DFT results

orthorhombic Zr₆SnSb (No. 38); r2SCAN; DOS at the Fermi level: 0.67 per eV per atom
orthorhombic Ti₂InB₂ (No. 65); r2SCAN; DOS at the Fermi level: 0.39 per eV per atom
trigonal Hf₃IrZn₂ (No. 164); r2SCAN; DOS at the Fermi level: 0.59 per eV per atom
rhombohedral Ba₃La₃MgTe₈ (No. 166); r2SCAN+rVV10; DOS at the Fermi level: 0.27 per eV per atom
trigonal Ca₃Al₄Si₆ (No. 164); r2SCAN; DOS at the Fermi level: 0.12 per eV per atom
orthorhombic PtZr₆N₄ (No. 63); r2SCAN; DOS at the Fermi level: 0.38 per eV per atom
hexagonal Zr₆FeP₂ (No. 189); r2SCAN; DOS at the Fermi level: 0.67 per eV per atom
tetragonal CoIrPt₆ (No. 139); r2SCAN; DOS at the Fermi level: 0.74 per eV per atom
tetragonal Ni₆IrPt (No. 123); r2SCAN; DOS at the Fermi level: 1.30 per eV per atom
hexagonal Ni₂Sn₃ (No. 194); r2SCAN; DOS at the Fermi level: 0.31 per eV per atom
hexagonal SrLa₂Zn₆ (No. 191); r2SCAN; DOS at the Fermi level: 0.87 per eV per atom
monoclinic Zr₂Pd₂Ga₃ (No. 12); r2SCAN; DOS at the Fermi level: 0.38 per eV per atom